cubic trimolybdenum silicide [Pm-3n, no. 223], cobalt diffusing by the vacancy mechanism, Mo-site substitutional–vacancy pair, vacancy also on the Mo site / RPBE on r2SCAN geometries (remark: not checked against measurements) / solute-vacancy binding energy (positive if they attract) 0.23 eV
hexagonal Ti<sub>2</sub>AlN [P6<sub>3</sub>/mmc, no. 194], scandium diffusing by the vacancy mechanism, Al-site substitutional–vacancy pair, vacancy also on the Al site / optB86b-vdW on r2SCAN geometries (remark: not checked against measurements) / solute-vacancy binding energy (positive if they attract) -0.01 eV
HfB2 [P6/mmm], Mn migration by the vacancy mechanism, on Hf's site, paired with a vacancy of Hf / PBEsol on r2SCAN geometries (remark: not checked against measurements; may not be converged with the cell's size) / solute-vacancy binding energy (positive if they attract) -0.05 eV
tetragonal iridium oxide [P4<sub>2</sub>/mnm, no. 136], hafnium diffusing by the vacancy mechanism, Ir-site substitutional–vacancy pair, vacancy also on the Ir site / DFT (r2SCAN) (remark: not checked against measurements; a structure wasn't relaxed in its final electronic state) / solute-vacancy binding energy (positive if they attract) 0.10 eV
cubic IrAl [Pm-3m, no. 221], molybdenum diffusing by the vacancy mechanism, Al-site substitutional–vacancy pair, vacancy also on the Al site / RPBE on r2SCAN geometries (remark: not checked against measurements) / solute-vacancy binding energy (positive if they attract) 0.07 eV
MoC [P-6m2], Si migration by the vacancy mechanism, on C's site, paired with a vacancy of C / DFT (r2SCAN) (remark: not checked against measurements) / solute-vacancy binding energy (positive if they attract) 0.19 eV
Ta2AlC [P63/mmc], Ni migration by the vacancy mechanism, on Al's site, paired with a vacancy of Al / PBEsol on r2SCAN geometries (remark: not checked against measurements) / solute-vacancy binding energy (positive if they attract) -0.12 eV
Pd2Si [P-62m], Ir migration by the vacancy mechanism, on Pd's site, paired with a vacancy of Pd / DFT (r2SCAN) (remark: not checked against measurements) / solute-vacancy binding energy (positive if they attract) 0.14 eV